## missing O atom with 2 F atoms added, near the boundary of amorphous HfO2 on amorphous In3GaZn2O8, 0.1 Å into the a-HfO2 from interface 1
r2SCAN results
remark: one site in one model; a lower structure may be missing; not checked against measurements
passivation energy with respect to molecular F2 for EF at midgap of amorphous In3GaZn2O8 (exothermic < 0): -6.16 eV
passivation reaction energy (negative if exothermic) from 2 HF, releasing H2, Fermi level at mid-gap of amorphous In3GaZn2O8: -0.53 eV

## wz-GaN with a cation-site Yb concentration of 33.3%, σ = 0, single SQS configuration, Ga32Yb16N48
r²SCAN+rVV10 results
crystal density: 7.577 g/cc
effective frequency of polar phonons polarized perpendicular to c: 503 cm-1
effective polar phonon frequency for E ∥ c: 426 cm-1

## δ-ZnCl2 cut to expose its (100) plane, reaction Zn* + CH3CN(g) → Zn(CH3CN)* at a top Zn atom (originally bonded to 4 Cl), 1.82 nm^2 surface supercell
rev-vdW-DF2//r²SCAN+rVV10 results
remark: not checked against measurements
reaction energy of the ligand's uptake: -0.41 eV

## neutral Na atom interacting with a neutral Tc atom in vacuum, lowest state found, referenced to the free atoms
scalar-relativistic Hartree-Fock results
remark: not checked against measurements
interatomic potential at 1.1 Å: 59.50 eV
interatomic potential at 1.2 Å: 40.69 eV
interatomic potential at 1.3 Å: 27.84 eV
interatomic potential at 1.4 Å: 19.20 eV
interatomic potential at 1.5 Å: 13.73 eV
interatomic potential at 1.6 Å: 9.754 eV

## 4H-carborundum [P63mc], oxygen replacing carbon next to a carbon monovacancy, 4H polytype, charge -1, spin 1/2, on the hexagonal site of C and the quasi-cubic site of C, about Cs symmetry, nucleus: Si with 2 C at 2.19 to 2.20 Å and 3 Si at 2.30 to 2.42 Å, with the most spin
DD-PBE0 on HSE06 geometries results
site spin magnetisation (Voronoi-cell integration): 0.155 electrons

## pristine tungsten (110) surface, one impact of a neutral 50 eV Ar atom, incident along the normal, on a line that passes 0.87 Å from W at the top and 0.84 Å from W 2.1 Å below the top, slab at 0 K, at the moment of the greatest force on the projectile
r²SCAN molecular dynamics results
remark: one trajectory, not a mean
force on the bombarding species: 101.5 eV/Å
rNN(projectile–W): 1.44 angstrom
instantaneous penetration depth of the projectile from the topmost host atom (negative above it): -0.98 angstrom
projectile kinetic energy: 17.08 eV

## amorphous In-Ga-Zn-O (In:Ga:Zn = 4:1:1), O atom (neighbours Zn at 2.08 Å (which has 4 O), In at 2.11 Å (6 O), In at 2.16 Å (5 O), Zn at 2.38 Å (5 O); 2.33 Å from the defect) at interstitial H (charge 0; as H on metal; nearest metals Zn at 1.7 Å, In at 2.5 Å, In at 2.7 Å, Zn at 2.9 Å and In at 3.1 Å)
r2SCAN results
remark: a learned potential made the glass; the structure isn't a minimum in HSE06; this form is never the stable one in HSE06
s-projected atomic spin population (PAW sphere): 0.005 electrons
p-electron spin moment of the atom within its PAW sphere: 0.144 electrons

## non-crystalline ZrSiO4, reaction Si-O + H2O → Si-OH + H-O of one molecule with one Si-O bond, lowest value found among bonds of this type
PBE0-D3(BJ) on r²SCAN+rVV10 geometries results
remark: the same calculation in r2SCAN+rVV10 missed its lab check on reaction energies; a learned potential made the glass; the search is unsure in glasses with a metal; the attacked bond doesn't fully break
ΔEr with respect to the isolated gas molecule and the empty glass host (exothermic if < 0): -0.82 eV

## InGaZnO4 (amorphous, quench rate = 270 K/ps), Zn atom (neighbours O at 1.98, 2.03, 2.07, 2.16 and 2.45 Å; nearest metal Ga at 2.91 Å; 2.51 Å from the defect) at interstitial H (charge +1; as a hydroxyl; nearest metals In at 2.5 Å, Zn at 2.5 Å, Zn at 2.7 Å, Zn at 2.7 Å and In at 2.7 Å)
r2SCAN results
remark: not checked against measurements; a learned potential made the glass; without the cell's charged background, about 0.2 eV higher per unit of positive charge; with the core hole its sign may differ
initial-state Zn 1s binding energy relative to the average for zinc in the defect-free film: 0.67 eV
initial-state ΔBE(Zn 1s) vs. the same atom without the defect: 0.33 eV

## bond scission of adsorbed HCOOH that gives CHOH* and O* on molybdenum (110)
harmonic transition-state theory on r²SCAN+rVV10//rev-vdW-DF2 results
remark: the same calculation in rev-vdW-DF2 missed its lab check on barriers
log10(k1/s⁻¹), forward step, T = 200 °C: 9.1
log10(k1/s⁻¹), forward step, T = 300 °C: 9.8
log10(k1/s⁻¹), forward step, T = 400 °C: 10.3
log10 of the reverse rate constant in s⁻¹ at 300 °C, per site at unit coverages: -1.7
base-10 logarithm of the reactive sticking coefficient at 300 °C: 0.0

## amorphous In-Ga-O with In:Ga = 1:1, O atom (bonded to 3 In and 1 Ga; 3.31 Å from the defect) at interstitial H (charge -1; as H on metal; nearest metals In at 1.8 Å, Ga at 2.1 Å, In at 2.3 Å, Ga at 3.3 Å and In at 3.4 Å)
r2SCAN results
remark: not checked against measurements; a learned potential made the glass; usually not the lowest form at this charge; without the cell's charged background, about 0.2 eV higher per unit of positive charge; with the core hole its sign may differ
initial-state O 1s binding energy relative to the average for oxygen in the defect-free film: -0.42 eV
initial-state ΔBE(O 1s) vs. the same atom without the defect: 0.01 eV

## H-terminated Si(100)-(2×1), one H per dimer atom, etch step (*O)2(*SiH)SiH + H2O2(g) → (*O)2SiH(OH) + *SiH(OH) (H2O2 breaking the Si-Si dimer bond; O inserted in two of its back bonds), 1.18 nm^2 surface supercell
rev-vdW-DF2//r²SCAN+rVV10 results
remark: not checked against measurements
ΔE_ads before reaction (negative if bound): -0.29 eV
reaction energy relative to the separated reactants: -5.70 eV

## aqueous [Zr(OH)3(H2O)3]⁺, distorted octahedral, singlet
ωB97M-V/SMD//B3LYP-D4 with no outer waters results
energy of the highest occupied molecular orbital: -11.083 eV
energy of the lowest unoccupied molecular orbital (which may be diffuse): 0.420 eV
ΔG_solv (implicit solvent): -427.2 kJ/mol
dipole moment about the center of mass: 17.34 D

## bixbyite diindium trioxide [Ia-3], erbium replacing indium, In(C2) site, charge q = 0, n_def = 1e20 cm⁻³
r²SCAN + T-matrix and Boltzmann transport results
remark: this method missed its lab check
relative decrease in lattice thermal conductivity κL at 300 K: 4.4 %
additional thermal resistivity at 300 K: 3.5 m K/kW

## gaseous Nb(OMe)2, name: dimethoxoniobium
ωB97X-D3(BJ) results
Hirshfeld atomic charge of Nb: 0.46 e
Hirshfeld charge per OMe ligand: -0.23 e
Hirshfeld Nα − Nβ for the Nb atom: 2.95
net Hirshfeld spin per methoxy fragment: 0.02

## gaseous GaF3(OMe2), name: (dimethyl ether)trifluorogallium
binary-encounter-Bethe (BEB) theory on Hartree-Fock orbitals with an ωB97M-V threshold results
remark: not checked against measurements
σ_ion (total, electron impact, 200 eV): 10.4 Å²
σ_ion (total, electron impact, 500 eV): 6.85 Å²
σ_ion (total, electron impact, 1000 eV): 4.39 Å²